Computed values

- Ru(0001) with no preadsorbed species, band of the symmetric W-C stretch of C bonded to O and W (one mode per cell) at the reacting site after the step W(CO)6 → W(CO)5* + CO*, A_cell = 1.0 nm²: r2SCAN+rVV10 (remark: the product may have lower forms) average length of the stretching bonds 2.028 angstrom, longitudinal interatomic force constant (Cartesian IFC) of the bond 9.0 eV/Å², assigned motion's contribution to the vibrational band 66 %
- AlSb:Se (F-43m, N_Se = 5.4×10²⁰ cm⁻³, 3.12% of Sb sites), neutral dopants in a periodic supercell, undoped r2SCAN+rVV10 lattice parameters: DFT (r2SCAN) (remark: not checked against measurements) average relative change in lattice parameter for an unconstrained cell -0.177 %, fractional lattice constant change divided by dopant number density -3.32 Å3, calculated bandgap shift caused solely by the dopants' lattice strain -0.007 eV
- interstitial B near the interface of HfO2/SiO2 on Si(001) (model 2), 0.0 Å into the amorphous SiO2 from interface 3, the second interface of SiO2 with HfO2, bonded to 2 O at charge +3, bonded to 2 Hf + 1 O at charge -1: DFT (r2SCAN) (remark: one site in one model; one charge is only metastable; a lower electronic state wasn't relaxed; the same calculation in HSE06 missed its lab check) thermodynamic transition level ε(0/-1) relative to the Si valence band maximum 1.48 eV
- Mo((CH3)3CN)2(N(CH3)2)2 adsorbed on Mo(110) precovered with 14.3 Al per nm², lateral cell area: 1.75 nm²: rev-vdW-DF2 (remark: this method missed its lab check on clean surfaces) adsorption energy, with more negative values meaning stronger binding -2.08 eV, adsorption energy difference from the bare surface (positive if weaker) 2.61 eV